Calculated properties

According to r²SCAN+rVV10, atomic O adsorbed on hydroxylated rutile SnO2(110), with 4.7 terminal OH and 4.7 bridging OH per nm² (coverage of 0.78 nm⁻²) (remark: at best metastable, as a reacted form is lower in r2SCAN+rVV10; a bond of the surface opens) has an adsorbate net charge from Bader analysis of -0.62 e, a vacuum level shift upon adsorption of 0.04 eV and an absolute Hirshfeld spin moment of the adsorbate of 0.00 Bohr magnetons.

At the r²SCAN level, an O vacancy holding two H in amorphous InGaZnO4 (cooled at 3 K/ps) (8 sampled sites that can trap electrons, Fermi level at the conduction band minimum) (remark: a learned potential made the glass; not checked against measurements) shows a sites stable in the +2 charge state, as a share of all sites of 100 %.

At the HSE06 (relaxed in HSE06) level, a peroxo defect of charge +2 arising from hole self-trapping in noncrystalline In-Ga oxide (In:Ga molar ratio 1:2) (on atoms within a few Å of an O site at the top of the valence band, originally bonded to Ga at 1.81 Å, Ga at 1.86 Å) (remark: a learned potential made the glass; not checked against measurements, and a related check on crystals missed; one site in one model) shows a defect correlation energy U_eff of -0.47 eV.

According to r²SCAN, monoclinic hafnium oxide HfO<sub>2</sub> in P2<sub>1</sub>/c (baddeleyite, a < b < c, β = 100°, uniaxial tensile stress along [101]) has a relative change in volume ΔV/V<sub>0</sub> under 1% tensile strain of 0.5 %, a relative change in volume ΔV/V<sub>0</sub> under 2.5% tensile strain of 1.2 %, a relative change in volume ΔV/V<sub>0</sub> under 3.8% tensile strain of 1.7 %, a relative change in volume ΔV/V<sub>0</sub> under 4.4% tensile strain of 1.9 %, a relative change in volume ΔV/V<sub>0</sub> under 5% tensile strain of 2.1 % and a relative change in volume ΔV/V<sub>0</sub> under 5.6% tensile strain of 2.3 %.

At the rev-vdW-DF2 on r²SCAN+rVV10 geometries level, one Cs atom on free-standing monolayer 1H-WSe2 with two Se vacancies, one in each face and as close as they can be (remark: the same calculation in r2SCAN+rVV10 missed its lab check) shows a binding strength at the deepest site, measured from the isolated atom (positive if bound) of 2.30 eV, an energy at the penetration transition state, referenced to the free atom of 4.47 eV, a ΔE<sub>min</sub> (ref. adatom on pristine sheet) of -1.18 eV and an energy at the through-sheet saddle point with respect to an adatom on the defect-free sheet of 5.59 eV.

At the r²SCAN level, the 13 O atoms (those within 4 Å of the defect) at an O vacancy holding one H (charge +1; as H on metal; the missing O was bonded to 1 Ga and 2 Zn; nearest metals Ga at 1.8 Å, Zn at 2.0 Å, Zn at 2.3 Å, Zn at 2.9 Å and Zn at 3.2 Å) in amorphous oxide with a metal composition of In:Ga:Zn = 5:1:3 (remark: not checked against measurements; a learned potential made the glass; without the cell's charged background, about 0.2 eV higher per unit of positive charge) shows an initial-state ⟨E<sub>B</sub>(defect) − E<sub>B</sub>(no defect)⟩ for the O 1s level of the same atoms of 0.15 eV.

At the r²SCAN+rVV10 level, the reaction [C6H4S]H* + RuO4 → [C6H4S]ORuO2(OH)* at a full inhibitor layer of benzenethiol (bound by PhSH + NH2* → C6H5S* + NH3; 3.4 per nm²), less one molecule per cell, on amorphous Si3N4 with 4.3 NH2 and 4.3 NH per nm² (1.16 nm² cell) (remark: not checked against measurements; from a constrained structure, not a true saddle; its edge-sharing tetrahedra may be unusually reactive; one patch of a glass that a learned potential made; the slab has a lower form; the true top may be higher) shows an energy of the transition state with respect to the separated reactants of 0.24 eV and an activation barrier relative to the adsorbed state of 0.82 eV.

According to ωB97X-D3(BJ), gaseous Mg(NMe2)(OH) (name: (dimethylamido)(hydroxo)magnesium) has a R_Mg–N of 1.891 Å, a R_Mg–O of 1.767 Å and an angle N-Mg-O of 179 deg.

At the scalar-relativistic r²SCAN level, the H + Br system (two neutral atoms in free space) (lowest-lying electronic state obtained) shows a HOMO energy at 0.05 Å of -9.49 eV, a HOMO energy at 0.07 Å of -9.47 eV, a HOMO energy at 0.1 Å of -9.43 eV, a HOMO energy at 0.125 Å of -9.37 eV, a HOMO energy at 0.15 Å of -9.31 eV and a HOMO energy at 0.2 Å of -9.22 eV.

At the optB88-vdW//PBE0-D3(BJ) level, the gas-phase reaction cyclo[CH(SiCl3)CHCHCHCH] → cyclo[C(SiCl2)CHCHCHCH] + HCl (remark: not checked against measurements) shows a heat of reaction, ΔH, at 298 K of 269.9 kJ mol⁻¹.

At the r²SCAN + SOC level, Pu2C3-type La<sub>2</sub>C<sub>3</sub> (DFT-r2SCAN optimised crystal structure) shows a ballistic conductance per unit area across the (001) plane of 0.148 ×10¹⁵ S/m², a ballistic conductance per unit area across the (110) plane of 0.146 ×10¹⁵ S/m² and a ballistic conductance per unit area across the (111) plane of 0.147 ×10¹⁵ S/m².

At the LDA level, Gd,Ta-codoped polar orthorhombic Hf<sub>0.5</sub>Zr<sub>0.5</sub>O<sub>2</sub> (Pca2₁) with 6.25% Gd and 6.25% Ta on the cation sites (fully relaxed, one Hf<sub>14</sub>Zr<sub>14</sub>Gd<sub>2</sub>Ta<sub>2</sub>O<sub>64</sub> SQS, uniform switching through the tetragonal P4_2/nmc structure) (remark: the same calculation in r2SCAN+rVV10 missed its lab check; probably an upper bound; real films switch at far lower fields) shows a homogeneous-switching coercive field from the path's steepest slope, forward of 11.8 MV/cm and a theoretical intrinsic coercivity from the steepest slope of the polarization-reversal path, backward of 12.9 MV/cm.

According to DD-PBE0, interstitial O in amorphous Ga-Zn-O with an Ga/Zn atomic ratio of 1/5 (at a site where it rests at charge 0 as a peroxide ion, with O bonded to Ga at 1.93 Å, Zn at 2.03 Å, Zn at 2.18 Å, and O bonded to Zn at 2.07 Å, Ga at 2.25 Å) (remark: a learned potential made the glass; not checked against measurements, and a related check on crystals missed; a single hole may be bound too weakly; one site in one model) has a (0/-1) level's depth below the conduction band minimum of 1.56 eV, a (-1/-2) level's depth below the conduction band minimum of 1.81 eV, a (0/-1) level relative to the valence band maximum of 2.03 eV and a (-1/-2) level relative to the valence band maximum of 1.78 eV.

According to rev-vdW-DF2, Sn_Al in γ-TiAl(110) (Al termination, depth 2.7 Å) (indices given with respect to the four-atom unit cell) has a z(Sn) − z(top atoms of clean surface) of -2.71 Å, a Sn off-centering distance of 0.02 Å, a minimum Sn–Al interatomic distance of 2.82 Å, a minimum Sn–Ti interatomic distance of 2.89 Å, a net Bader charge of Sn of -1.42 e and a maximum host-atom displacement of 0.11 Å.

At the r²SCAN+rVV10 level, the reaction HfCp(OMe)3 → Hf(C5H5)(OMe)2* + OMe* (HfCp(OMe)3 = (cyclopentadienyl)trimethoxohafnium) on amorphous WO<sub>3</sub>, OH coverage 4.1 nm⁻² (native WOx model) (surface cell area 1.46 nm²) (remark: one patch of a glass that a learned potential made; other bonds change too) shows a Hf-O distance of the bond formed in the reaction, in the product geometry of 2.25 Å and an O-W distance of the bond formed in the reaction, in the product geometry of 1.86 Å.

According to ωB97M-V without VV10//ωB97X-D3(BJ), gaseous YOCl (name: chlorooxoyttrium) (remark: not checked against measurements) has an isotropic static electronic polarizability of 7.60 Å³.

According to GGA-PBEsol, pseudomorphic Cu on clean ZrN(100) (remark: the same calculation in r2SCAN+rVV10 missed its lab check on wetting) has a per-atom energy of deposited monolayer 1 relative to the unstrained bulk metal (negative if the film wets the substrate) of 1.14 eV, an energy per atom to add ML 2, referenced to strain-free bulk metal of -0.42 eV, an energy per atom to add ML 3, referenced to strain-free bulk metal of 0.33 eV, a Δγ for the first monolayer, bulk-metal reference of 1.75 J/m^2 and a monolayer binding energy per adatom, relative to atoms in vacuum, for the first ML (> 0 if bound) of 2.93 eV.

At the LDA level, P21/c-phase HfO<sub>2</sub> with an uncompensated oxygen-vacancy concentration of 1.56% of oxygen sites (epitaxially matched to polar-phase (001) at -2% in-plane biaxial strain, oriented to minimize its own energy, Hf<sub>32</sub>O<sub>63</sub> cell) (remark: not checked against measurements) shows an energy relative to the polar orthorhombic Pca2_1 film of -34.8 meV per formula unit.

According to transition-state theory on r²SCAN+rVV10, the reaction Si-Si + HF → Si-F + H-Si of one molecule with one Si-Si bond in amorphous Si<sub>44</sub>O<sub>66</sub> cell representing SiOₓ at x = 1.5 (at one 2.37 Å bond picked for a low product, with the attacked Si bonded to 3 O and 1 Si, and the leaving Si to 2 O and 2 Si at angles of 99°, 109° and 117° to the bond) (remark: not checked against measurements; the glass is a bond-switching model; other bonds change too; no tunnelling or back reaction) has a pre-exponential factor including the ZPE term at 25 °C (log10 of the value in s⁻¹) of 14.4, a log10 of the reaction rate constant k in s⁻¹ at 400 °C, starting from the molecular precursor state beside the bond of 0.7, a log₁₀ of the pseudo-first-order rate constant per bond in s⁻¹, in equilibrium with gas at 1 bar and 400 °C of -4.5, a pre-exponential factor including the ZPE term at 400 °C (log10 of the value in s⁻¹) of 13.6, a log10 of the reaction rate constant k in s⁻¹ at 900 °C, starting from the molecular precursor state beside the bond of 5.9 and a log₁₀ of the pseudo-first-order rate constant per bond in s⁻¹, in equilibrium with gas at 1 bar and 900 °C of -0.1.

At the rev-vdW-DF2 level, the cyclo-C(CC)CCHCHCHCH adsorption structure on Mo(111) (remark: this method missed its lab check) shows a formation energy relative to CH<sub>4</sub>(g) and H<sub>2</sub>(g) of 7.02 eV.

According to r²SCAN+rVV10, the reaction Si-O + NH3 → Si-NH2 + H-O of one molecule with one Si-O bond in amorphous carbon-doped silicon oxide (SiCOH) with a methyl/Si molar ratio of one third (represented by Si<sub>30</sub>C<sub>10</sub>O<sub>55</sub>H<sub>30</sub>) (TS for attack on Si with 4 O ligands, at one bond of length 1.63 Å selected for a low transition state, leaving O attached to 2 Si at 126° relative to the bond) (remark: the glass is a bond-switching model) has a wavenumber of the imaginary mode with the remaining glass immobilised of 135 cm⁻¹, an interatomic distance from the attacked Si center to the leaving-group O of 2.43 Å, a Si–N distance (attacked atom to the molecule's N) of 1.82 Å, a distance of the transferred hydrogen atom from the molecule's nitrogen atom of 1.11 Å and a distance between the leaving O and the transferred H of 1.44 Å.

At the CCSD(T)//ωB97X-D3(BJ) level, the gas-phase ligand exchange SiH2I2 + BH3 → SiH3I + BH2I (remark: not checked against measurements) shows a reaction enthalpy ΔH<sub>r</sub> (298 K) of 0.4 kJ mol⁻¹.

According to HSE06 on r²SCAN geometries, an In atom (neighbours O at 2.05, 2.11, 2.14, 2.23 and 2.26 Å; nearest metal In at 3.14 Å; 2.35 Å from the defect) at an O vacancy (charge +1; the missing O was bonded to 4 In; nearest metals In at 2.2 Å, In at 2.2 Å, In at 2.3 Å, In at 2.7 Å and In at 3.8 Å) in amorphous oxide with a metal composition of In:Ga:Zn = 4:1:1 (remark: a learned potential made the glass; it may ionize in a larger cell; this form is never the stable one in HSE06) has a local s spin magnetization inside the PAW sphere of 0.014 electrons, an atomic p spin population (PAW sphere) of 0.008 electrons and a d-orbital spin population in the atom's PAW sphere of 0.004 electrons.

At the B2GP-PLYP-D3(BJ)//ωB97X-D3(BJ) level, the gas-phase ion-pair formation e⁻ + SiBr(OMe) → Si(OMe)⁺ + Br⁻ + e⁻ (remark: not checked against measurements) shows a thermochemical reaction threshold ΔE(0 K) of 6.83 eV.

At the rev-vdW-DF2 level, a layer of H* adatoms on Si-terminated TiSi(210) (axis convention b < c < a) (supercell area of 0.97 nm²) (remark: not checked against measurements) shows an E<sub>form</sub> per adsorbate (mean, 1.0 nm⁻², H<sub>2</sub>(g) reference) of -0.24 eV, an E<sub>form</sub> per adsorbate (mean, 4.1 nm⁻², H<sub>2</sub>(g) reference) of -0.23 eV, an E<sub>form</sub> per adsorbate (mean, 6.2 nm⁻², H<sub>2</sub>(g) reference) of -0.16 eV, an E<sub>form</sub> per adsorbate (mean, 8.2 nm⁻², H<sub>2</sub>(g) reference) of -0.15 eV, an E<sub>form</sub> per adsorbate (mean, 10.3 nm⁻², H<sub>2</sub>(g) reference) of -0.15 eV and an E<sub>form</sub> per adsorbate (mean, 12.3 nm⁻², H<sub>2</sub>(g) reference) of -0.14 eV.

According to harmonic transition-state theory on rev-vdW-DF2, CCHCHCHC(ads) → CCHCHCC(ads) + H(ads) on the Rh(211) surface (remark: this method missed its lab check on barriers) has a base-10 logarithm of the forward reaction rate constant in s⁻¹ at 200 °C of 3.8, a base-10 logarithm of the forward reaction rate constant in s⁻¹ at 300 °C of 5.5, a base-10 logarithm of the forward reaction rate constant in s⁻¹ at 400 °C of 6.7 and a log10(k<sub>rev</sub>/s⁻¹) at 300 °C, per site at unit coverages of 7.5.

According to LAK, rock-salt YP (DFT-r2SCAN optimised crystal structure) (remark: its Fermi surface is small, so slight doping could change this greatly) has a ballistic conductance per unit area across the (001) plane of 0.0372 ×10¹⁵ S/m², a ballistic conductance per unit area across the (110) plane of 0.0383 ×10¹⁵ S/m² and a ballistic conductance per unit area across the (111) plane of 0.0387 ×10¹⁵ S/m².

According to HSE06 ΔSCF on r²SCAN+rVV10 geometries, a surface O atom (bonded to 4 Zn; 2.1 Å below the surface's top heavy atom; one of 6 alike) of hydroxylated (0001) slab of wurtzite ZnO (bridging OH: 5.6 nm⁻²) (remark: the slab has an unscreened polarization field) has an O 1s XPS binding energy on the vacuum scale with single-line experimental calibration of 532.92 eV.

According to ωB97M-V/SMD//B3LYP-D4 with no outer waters, aqueous C6H22N4⁴⁺ (singlet, protonated at amine N ×4; ligand, in any protonation state: triethylenetetramine) has a highest occupied orbital eigenvalue ε<sub>H</sub> of -13.435 eV, a LUMO energy level (E<sub>LUMO</sub>, potentially a diffuse state) of 0.749 eV, a Gibbs energy of solvation in a continuum solvent of -2866.4 kJ mol⁻¹ and a dipole moment μ about the centre of mass of 8.47 D.

At the TASK on r²SCAN geometries level, In<sub>2</sub>O<sub>3</sub> in the Ia-3 structure with 3.12% substitution of In by Si (9.5×10²⁰ cm⁻³) (periodic supercell, dopant charge state q = 0, site next to 6 O, undoped r2SCAN cell parameters, site point group -3, SOC not included) (remark: not checked against measurements; another form is close in energy, and other methods may prefer it) shows an E<sub>F</sub> − E<sub>C</sub> of 1.103 eV.

At the ωB97M-V//ωB97X-D3(BJ) level, gaseous AsH2Et (name: ethylarsine) shows an As 4p weight in the hole orbital created by vertical ionization of 65 %, a C 2p weight in the hole orbital created by vertical ionization of 14 %, an As 4s weight in the hole orbital created by vertical ionization of 12 %, a H 1s weight in the hole orbital created by vertical ionization of 8 % and a hole-orbital RMS radius (vertical ionisation) of 1.8 Å.

According to transition-state theory on ωB97M(2)//PBE0-D3(BJ), the gas-phase reaction Rh(MeCp)(C2H4)2 + NH3 → Rh(NH2)(C2H4)2 + MeCpH (remark: not checked against measurements; the saddle lies below the separated products; the barrier from the reactants' complex may be much higher) has a log10 of the pseudo-first-order rate coefficient (s⁻¹) at 200 °C under 100 Pa of the co-reactant of -17.9, a log10 of the pseudo-first-order rate coefficient (s⁻¹) at 300 °C under 100 Pa of the co-reactant of -14.4 and a log10 of the pseudo-first-order rate coefficient (s⁻¹) at 400 °C under 100 Pa of the co-reactant of -12.0.